First-principles data

DFT-HSE06 predicts that BaSrHgSn in F-43m has a computed widest gap near the Fermi level of 0.503 eV and a computed gap between filled and empty levels of 0.503 eV. MS0 gives Sc₂Pd₂Pb in P4/mbm a volume of 19 Å³/atom. DFT-HSE06 predicts that the (110) surface of MnRhSb in F-43m (4.2 Å film) has a computed band gap of 0.0 eV. DFT-r2SCAN gives Sr₃InO in Pm3̄m a bulk modulus of 43 GPa. DFT-r2SCAN predicts that PdAu₆ in P4/mmm has a density of states within about 0.4 eV of the Fermi level of 0.260 states/eV per atom. DFT-r2SCAN gives SrAu₂ZnSn in I4̄m2 a lattice constant a of 4.471 Å, a lattice constant c of 11.63 Å, a density of 9.507 g/cm³, a mean distance to the nearest neighbour of 2.858 Å and a shortest distance between two atoms of 2.711 Å. DFT-HSE06 gives Ba₂C₂Cl in C2/c (remark: doubtful: the average over energy may be far from the value at the Fermi level itself, and can even change the other way) a density of states within about 0.4 eV of the Fermi level of 0.319 states/eV per atom. TM gives the (001) surface of WIr2Al8 in Immm (16.5 Å film) a density of states within about 0.2 eV of the Fermi level of 0.361 states/eV per atom. vdW-DF2 gives a neutral Te-on-Pb antisite (site 2 of 4) in Pb7SeTe6 in I4/mmm (28-atom cell, from the pure elements) (remark: doubtful: it includes the strain energy of another functional's geometry) a defect formation energy of 1.4 eV. SCAN+rVV10 gives a neutral interstitial O atom (Oᵢ) in Ti₄CSb₂P in P3̄m1 (32-atom cell, from the pure elements) (remark: doubtful: it includes the strain energy of another functional's geometry) a defect formation energy of -1.4 eV. DFT-r2SCAN gives Si incorporated on the Ge sublattice (Si(Ge)) in Y₄Ge₂N in I4/mmm (1 in 10) a substitution energy of 0.4 eV. r2SCAN+rVV10 gives Cu incorporated on the Sn sublattice (Cu(Sn)) in Pb₃SnS₄ in Pm (1 in 4) a substitution energy of 0.9 eV. vdW-DF2 predicts that Ta₃Nb₅Co₈ in Cm (remark: doubtful: it includes the strain energy of another functional's geometry) has an energy of mixing from TaCo and NbCo in the Cmcm structure of -0.157 meV/atom. DFT-PBEsol predicts that a (101̄0)-oriented ScIrGa surface in P6̄2m (12.1 Å film) has a density of states within about 0.2 eV of the Fermi level of 0.705 states/eV per atom. DFT-r2SCAN predicts that Y₂MnNi₄P₃ in P4̄m2 has a lattice constant a of 3.857 Å and a lattice constant c of 9.652 Å. r2SCANh predicts that SrScAgTe₃ in Cmcm has a median energy of the optical transitions of 4.487 eV. DFT-HSE06 predicts that the (110) surface of Ba2CaTeO6 in Fm-3m (8.9 Å film) has a surface energy of 1.2 J/m2. DFT-PBEsol predicts that NbPt₂Al₅ in Fmmm has a volume of 15 Å³/atom. DFT-PBEsol gives Y incorporated on the Zr sublattice (Y(Zr)) (site 1 of 4) in Zr₅Te₆ in P3̄m1 (1 in 15) a substitution energy of -0.5 eV. DFT-HSE06 gives the (100) surface of La5PAs4 in Immm (6.5 Å film) a density of states within about 0.2 eV of the Fermi level of 0.357 states/eV per atom. mTASK predicts that a (101̄0)-oriented MgIn₆Sn₂ surface in P3̄m1 (9.0 Å film) (remark: doubtful) has a density of states within about 0.2 eV of the Fermi level of 0.276 states/eV per atom. DFT-r2SCAN gives a neutral missing Y atom (v(Y)) in LaYAgZn in P4mm (32-atom cell, from the pure elements) a defect formation energy of 2.2 eV. DFT-r2SCAN predicts that a (010)-oriented MgPb₂SnSe₄ surface in C2/m (4.2 Å film) has an electron affinity of 2.9 eV. DFT-PBEsol predicts that HfNbVMoO₆ in R3 (remark: doubtful) has a volume of 11 Å³/atom. PBEsol+D3(BJ) gives Si incorporated on the N sublattice (Si(N)) (3-fold site) in SrN₆ in Fddd (1 in 36) (remark: doubtful) a computed widest gap near the Fermi level of 1.379 eV. HSE03+SOC predicts that a (101)-oriented IrIn₂ surface in I4/mcm (8.5 Å film) has a computed band gap of 0.0 eV. DFT-PBEsol predicts that Zr₂Pd₄ZnAl in P3̄m1 has a bulk modulus of 160 GPa. DFT-HSE06 gives Sb substituting for S in CsIrS2 in P63/mmc (1 in 16) (remark: doubtful: the cells may be in different spin or electronic states, so their differences needn't come from the stated change) a computed widest gap near the Fermi level of 1.367 eV, a computed gap between filled and empty levels of 0.000 eV, a net spin moment of the cell of 0.500 μB and a largest spin moment on one atom of 0.121 μB. DFT-PBEsol predicts that Pd₅Ag in Cmmm has a volume of 15 Å³/atom. DFT-PBEsol gives a film with its surfaces parallel to the (001) planes of InSe (indium(II) selenide) (about 9 Å thick, with Pb for the outermost In) a density of states within about 0.2 eV of the Fermi level of 0.298 states/eV per atom. DFT-HSE06 predicts that a (110)-oriented FeCoGaSi surface in F4̄3m (5.9 Å film) (remark: doubtful: the cells may be in different spin or electronic states, so their differences needn't come from the stated change) has a work function of 4.8 eV. vdW-DF2 gives a neutral native C interstitial (Cᵢ) in Sn₂Ge₅C in Pm (32-atom cell, from the pure elements) (remark: doubtful: it includes the strain energy of another functional's geometry) a defect formation energy of 2.0 eV.